amorphous HfO2 with 6.7 OH per nm², reaction O-H* + Hf(NMe2)4 → O-Hf(NMe2)3* + HNMe2 (Hf(NMe2)4 = tetrakis(dimethylamido)hafnium) at a full inhibitor layer of trichloro(propyl)silane (bound by Si(nPr)Cl3 + H* → SiC3H7Cl2* + HCl; 2.5 per nm²), less one molecule per cell,, 1.19 nm² cell; r2SCAN+rVV10 (remark: not checked against measurements; a surface atom is drawn up, over an unknown barrier; from a constrained structure, not a true saddle; one patch of a glass that a learned potential made; the top may be a constrained point on the way into the layer); E_TS − E(separated reactants): 0.20 eV; activation energy from the adsorbed state: 1.15 eV; change in transition-state energy on inhibition, inhibited minus uninhibited, most favourable site on each surface: 2.25 eV